Computed values

* amorphous indium gallium zinc oxide with an atomic ratio of In:Ga:Zn = 3:2:1, O atom (bonded to 2 In, 1 Ga and 1 Zn; to 1 In, 1 Ga and 1 Zn without the defect; 3.35 Å from the defect) at an O vacancy holding one H (charge -1; as H on metal; the missing O was bonded to 2 In, 1 Ga and 1 Zn; nearest metals Ga at 2.1 Å, In at 2.1 Å, Zn at 2.4 Å, In at 2.5 Å and In at 3.6 Å): r2SCAN (remark: such values missed their lab check; a learned potential made the glass; metals trap two of the electrons, and in HSE06 such forms are almost never as stable as charge +1; includes a lasting rearrangement of the glass) ¹⁷O QCC (C_Q) 3.36 MHz, quadrupolar asymmetry 0.17
* gaseous TiH, name: titanium monohydride: binary-encounter-Bethe (BEB) theory on Hartree-Fock orbitals with an ωB97M-V threshold (remark: not checked against measurements; Hartree-Fock's electronic state may differ from DFT's) rate coefficient for ionization by electron impact (Maxwell–Boltzmann distribution, k_BT_e = 2 eV) 1.3e-15 m³/s, rate coefficient for ionization by electron impact (Maxwell–Boltzmann distribution, k_BT_e = 3 eV) 5.5e-15 m³/s, rate coefficient for ionization by electron impact (Maxwell–Boltzmann distribution, k_BT_e = 5 eV) 2e-14 m³/s, rate coefficient for ionization by electron impact (Maxwell–Boltzmann distribution, k_BT_e = 10 eV) 6.5e-14 m³/s
* amorphous Si3N4 film surface with NH2 and NH site densities of 4.3 and 4.3 nm⁻², respectively, (cyclopentadienyl)tris(dimethylamido)hafnium adsorbed on a full inhibitor layer of acetylacetone (enol) (bound by Hacac + NH2* → C5H7O2* + NH3; 3.4 per nm²), less one molecule per cell,, 1.16 nm² periodic slab model: transition-state theory on optB88-vdW//r2SCAN+rVV10 (remark: not checked against measurements; one patch of a glass that a learned potential made; the slab has a lower form; with estimated vibrations) Arrhenius desorption activation energy of the intact molecule at 250 °C 1.05 eV, log10 of the rate constant for non-dissociative desorption in s⁻¹ at 150 °C 6.6, log10 of the rate constant for non-dissociative desorption in s⁻¹ at 250 °C 9.0, log10 of the rate constant for non-dissociative desorption in s⁻¹ at 350 °C 10.6
* tetragonal ZnPt5As (P4/mmm, No. 123), at the r2SCAN equilibrium geometry: PBEsol ⟨vF⟩ 5.18 ×10⁵ m/s